Calculated properties

Compound	Symmetry	System	Functional	Work function [eV]
BaTaO3	Pm-3m	(210) surface	GGA-PBEsol	2.19
CoPd5Ge3	Amm2	(140) surface	r²SCAN	4.70
KNi6O12	I4/m	(110) surface	r²SCAN	5.69
delta-FeAl3Si2	Pbcn	(100) surface, NM calculation	r²SCAN	4.62
Ta3CoB3	Cmcm	(170) surface	r²SCAN	4.18
Mg2Mn2C3	C2/m	(001) surface	r²SCAN	4.34
VCo3Pd2	Pmmm	(110) surface	r²SCAN	4.69
Fe2Co3Ge	P-3m1	(0001) surface	r²SCAN	4.64
V3PdAu2	Pmmn	(100) surface	r²SCAN	4.23
NaCdBi	Pnma	(112) surface	r2SCAN+rVV10	3.88
Pd2Te	Pnma	(210) surface	r²SCAN	4.72
LaFe5P3	Pnma	(001) surface	r²SCAN	3.81